Simulation summary

r²SCAN gives V_O with added F near the a-SiO2/a-InGaZnO4 interface (model 2) (2.1 Å into the amorphous InGaZnO4 from interface 2) (remark: one site in one model; a lower structure may be missing; not checked against measurements) an E_bind (> 0 if bound) relative to interstitial F 7.0 Å into amorphous InGaZnO4, EF at VBM (a-InGaZnO4) of 0.57 eV, an EB, positive when bound, relative to interstitial F 7.0 Å deep in amorphous InGaZnO4, EF at the centre of the amorphous InGaZnO4 gap of 1.11 eV and an energy to release F to an interstitial site 7.0 Å into amorphous InGaZnO4, Fermi level at the CBM of amorphous InGaZnO4 of 1.11 eV.